CoNb5 [No. 65]
functional: DFT-r2SCAN
heat of formation: 0.04 eV atom⁻¹

FeLi2BO4 [No. 20]
functional: DFT-HSE06
heat of formation: -2.17 eV atom⁻¹

Sc2CoGa8 [P4/mmm]
functional: DFT-r2SCAN
heat of formation: -0.47 eV atom⁻¹

SnZnSbP [No. 24]
functional: r2SCAN+rVV10
heat of formation: -0.12 eV atom⁻¹

Ti4TlS8 [No. 166]
functional: DFT-r2SCAN
heat of formation: -1.44 eV atom⁻¹

pyrite-type PtP2
functional: DFT-r2SCAN
heat of formation: -0.79 eV atom⁻¹

Al3Sr [No. 194]
functional: DFT-r2SCAN
heat of formation: -0.23 eV atom⁻¹

Nb4In3ScBi8O28 [No. 10]
functional: DFT-HSE06
heat of formation: -1.86 eV atom⁻¹

NiIr14 [P42/mnm]
functional: DFT-r2SCAN
heat of formation: 0.41 eV atom⁻¹

pyroxene-type GaBiO3
functional: DFT-r2SCAN
heat of formation: -1.69 eV atom⁻¹

Zn7Ni8CrO16 [C2/m]
functional: r2SCAN+U
heat of formation: -1.41 eV atom⁻¹

CoLa3O7 [No. 63]
functional: r2SCANh
heat of formation: -2.78 eV atom⁻¹

Mg2Te3O8 [No. 15]
functional: HSE06+D3
heat of formation: -1.66 eV atom⁻¹

6H-perovskite Ir2Ba3NaO9
functional: DFT-r2SCAN
heat of formation: -1.97 eV atom⁻¹

Sc18Mo2O36S [No. 147]
functional: r2SCANh
heat of formation: -3.42 eV atom⁻¹

CuYSb2 [No. 129]
functional: DFT-r2SCAN
heat of formation: -0.70 eV atom⁻¹

UCa3O6 [No. 148]
functional: DFT-r2SCAN
heat of formation: -3.42 eV atom⁻¹
experiment: UCa3O6 (phase not stated): formation enthalpy = -3305.4 kJ/mol (298.15 K, solution calorimetry)

NdLiO2 [No. 14]
functional: DFT-r2SCAN
heat of formation: -3.01 eV atom⁻¹

AlTlTe2 [No. 140]
functional: r2SCAN+rVV10
heat of formation: -0.55 eV atom⁻¹

Ta16Al7SbO48 [No. 69], spin-paired calculation
functional: DFT-r2SCAN
heat of formation: -2.97 eV atom⁻¹

InSbTe2 [No. 166]
functional: r2SCAN+rVV10
heat of formation: -0.20 eV atom⁻¹

NaSi2N3 [No. 36]
functional: HSE06+D3
heat of formation: -1.25 eV atom⁻¹

In3Se2S2 [No. 12]
functional: DFT-r2SCAN
heat of formation: -0.67 eV atom⁻¹

MnAs3 [Im-3]
functional: DFT-r2SCAN
heat of formation: -0.17 eV atom⁻¹

Ba2GeTe2Se2 [No. 11]
functional: r2SCAN+rVV10
heat of formation: -1.45 eV atom⁻¹

PdMg4Y [No. 63]
functional: r2SCAN+rVV10
heat of formation: -0.32 eV atom⁻¹

Pr15SbI16O80 [No. 5]
functional: DFT-r2SCAN
heat of formation: -1.49 eV atom⁻¹

Hf7N [No. 148]
functional: DFT-r2SCAN
heat of formation: -0.44 eV atom⁻¹

ordered Ga0.75Al0.25Sb [No. 215]
functional: r2SCAN+rVV10
heat of formation: -0.21 eV atom⁻¹

Al2Ca3O6 [No. 4]
functional: DFT-r2SCAN
heat of formation: -3.22 eV atom⁻¹
experiment: Al2Ca3O6 (Pa-3): formation enthalpy = -857.5 kcal/mol (298 K)

La4C [No. 221], spin-paired calculation
functional: DFT-r2SCAN
heat of formation: 0.04 eV atom⁻¹

Ga4Mg2Nd [No. 71]
functional: DFT-r2SCAN
heat of formation: -0.44 eV atom⁻¹